First-principles data

tetragonal Ba₂CuN₂ (space group I4/mmm, #139) | r2SCAN meta-GGA | colour CIELAB (L*) 47 | colour CIELAB (a*) -1 | colour CIELAB (b*) -4 | colour CIELAB (C*) 4